amorphous In-Zn oxide (In:Zn = 2:1), In atom (bonded to 5 O; 3.90 Å from the defect) at an O vacancy holding two H (charge +2; as one H on metal and a hydroxyl; the missing O was bonded to 4 In; nearest metals In at 2.1 Å, In at 2.2 Å, In at 2.7 Å, In at 3.1 Å and In at 3.5 Å); HSE06 on r²SCAN geometries (remark: such values missed their lab check, which had only other elements; a learned potential made the glass); C_Q (e²qQ/h) of ¹¹⁵In -134 MHz
glassy InGaZnO4, In atom (bonded to 6 O; 3.10 Å from the defect) at interstitial H (charge -1; as H on metal; nearest metals In at 1.9 Å, Zn at 2.1 Å, Ga at 2.1 Å, Zn at 2.3 Å and In at 3.1 Å); r2SCAN (remark: such values missed their lab check, which had only other elements; a learned potential made the glass; usually not the lowest form at this charge); C_Q (e²qQ/h) of ¹¹⁵In 153 MHz; electric-field-gradient (EFG) asymmetry η 0.37